Calculated properties

According to r²SCAN+D4, ZrGeTe4 (Cmc2_1) has a magnetic moment of 0.00 μB/atom.

According to r2SCAN, TbNb2Fe9 (R-3m) has a V/N of 14.0 Å³/atom.